DFT results

* SrCaCd intermetallic [#127]: r2SCAN formation enthalpy -0.23 eV/atom
* Ba2ThHfO6 [C2/m]: r2SCAN formation enthalpy -3.62 eV/atom
* FeO (iron(II) oxide) [#70]: r2SCAN+U formation enthalpy -1.32 eV/atom; vs experiment: FeO (wüstite, Fm-3m): formation enthalpy -272 kJ/mol (298.15 K, actual composition about Fe0.95O)
* CuCoO2 [C2/m]: r2SCAN+U formation enthalpy -1.01 eV/atom
* strontium cobalt indium silicide (Sr6CoInSi) [#71]: r2SCAN formation enthalpy -0.17 eV/atom
* SmNiZn intermetallic [#189]: PBE formation enthalpy -0.41 eV/atom
* aluminum zirconium fluoride (AlZrF6) [#2]: r2SCAN formation enthalpy -3.73 eV/atom
* Lu4AgCu3O12 [Pm]: r2SCAN formation enthalpy -2.18 eV/atom
* calcium cobalt nickel silicide (Ca2CoNiSi6) [#38]: r2SCAN formation enthalpy -0.46 eV/atom
* Hf3CoN [Cmcm]: r2SCAN+rVV10 formation enthalpy -1.04 eV/atom
* Cs3Mo5S10Br3 [#31]: r2SCAN+rVV10 formation enthalpy -1.25 eV/atom
* Cd4Br3Cl5 [#164]: HSEsol formation enthalpy -1.16 eV/atom
* BaAgAl2Ge [P4/nmm]: r2SCAN+rVV10 formation enthalpy -0.33 eV/atom
* Cu2WSe4 [I-42m]: HSEsol formation enthalpy -0.38 eV/atom
* Se8IBr [P1]: rev-vdW-DF2 formation enthalpy 0.05 eV/atom
* magnesium palladium hydride (Mg2PdH) [#140]: PBE formation enthalpy -0.37 eV/atom
* lithium aluminum boride (LiAl2B2) [#166]: r2SCAN formation enthalpy -0.10 eV/atom
* neptunium platinum antimonide (NpPtSb) [#216]: r2SCAN+rVV10 formation enthalpy -1.00 eV/atom
* Zr3O4 [I-43d]: PBE formation enthalpy -2.51 eV/atom
* Y2Zn2In intermetallic [#127]: r2SCAN formation enthalpy -0.52 eV/atom
* potassium strontium cobalt oxide (KSrCo2O4) [#82]: r2SCAN+U formation enthalpy -1.73 eV/atom
* barium strontium manganese oxide (BaSr3MnO5) [#59]: r2SCAN+U formation enthalpy -2.76 eV/atom
* cerium rhodium arsenide (CeRhAs) [#62]: PBE formation enthalpy -1.13 eV/atom
* LiSi2B [#138]: PBE formation enthalpy -0.06 eV/atom